DFT-HSE06 gives a Ga dangling bond (backed by three N) with Si in place of the Ga near the interface of SiO2 on the polar faces of Al0.25Ga0.75N (0.6 Å into the Al0.25Ga0.75N from interface 1, the metal face, (0001), of Al0.25Ga0.75N against SiO2) (remark: one site in one model; its depth differs with its charge; a hybrid's energy for a metal is a doubtful reference; not checked against measurements) a passivation reaction energy (negative if exothermic) exchanging atoms with Si and α-Ga (Fermi level at mid-gap of Al0.25Ga0.75N) of -0.37 eV.

HISS gives a Ga dangling bond (backed by three N) with Si in place of the Ga near the interface of SiO2 on the polar faces of GaN (0.7 Å into the GaN from interface 1, the Ga face, (0001), of GaN against SiO2) (remark: one site in one model; a hybrid's energy for a metal is a doubtful reference; not checked against measurements) a passivation reaction energy (negative if exothermic) exchanging atoms with Si and α-Ga (Fermi level at mid-gap of GaN) of -0.44 eV.